Calculated properties

We ran MACE-MPA-0 (machine-learned potential) on MgAl in P4/mmm, No. 123 and found that its volume per atom is 19.4 Å^3/atom.
When IrNi2Si6 in Immm, No. 71 is calculated with PET-OMat-S (machine-learned potential), the volume per atom is 14.0 Å^3/atom.
We ran PBEsol on BeS2 in Cccm, No. 66 and found that its distance from S to its farthest first-shell neighbor is 2.102 angstrom.
When LuYZrTa in Pmm2 (-1.5% biaxial strain in the (001) plane) is calculated with r2SCAN, the volume per atom is 24.3 Å^3/atom.
When ordered MgS0.6Se0.4 in R3m, No. 160 is calculated with PBEsol+D3, the calculated Eg is 2.70 eV.
We ran rev-vdW-DF2 on WVSe2Te2 in P-6m2, No. 187 (AFM stacking of FM (10-10) layers) and found that its crystal density is 8.038 g/cm3 and its ⟨dNN⟩ is 2.618 angstrom.
When YB6 in Pm-3m is calculated with PBE (remark: without LO-TO splitting), the ω_max(Γ) is 1331 1/cm.
We ran PBEsol on WTi2VO8 in C222, No. 21 (uniaxial strain ε = +3.6% along [010]) and found that its net magnetic moment μ is 0.22 Bohr magnetons per atom.
When Ti3Mo5N8 in Pmm2, No. 25 (uniaxial strain ε = -1.5% along [001]) is calculated with PBE, the N(E) within ~0.4 eV of EF is 0.322 states/eV per atom, the E_strained − E_unstrained is 3.596 meV atom⁻¹ and the σ (uniaxial, tension positive) is -7.446 GPa.
When a sheet of PbO (+2% uniaxial strain along a shortest lattice vector, other dimensions held) is calculated with PBE, the ionization potential (IP) is 4.47 eV.
We ran PBEsol on Sc5InN6 in Cmmm and found that its E_form is -1.70 eV/atom.
We ran PBE on ScMg2Se3F in P-6m2, No. 187 ((0001)-plane biaxial strain: -3%) and found that its volume per atom is 17.9 Å^3/atom.
When WMo3S7Se in P3m1, No. 156 (uniaxial strain ε = -3% along [1-100]) is calculated with PBE+D3(BJ), the volume per atom is 17.3 Å^3/atom.
When Li6NBr3 in I4/m (-4.5% uniaxial strain along [100]) is calculated with PBE (remark: doubtful), the orientationally averaged effective hole mass (harmonic average) is 2.302 m0.
We ran PBE on MgZn5O6 in Cm, No. 8 (uniaxial strain ε = -3% along [100]) and found that its calculated minimum direct energy gap is 1.177 eV.
We ran LDA on Ge2SiC in R3m, No. 160 and found that its calculated Eg is 0.00 eV.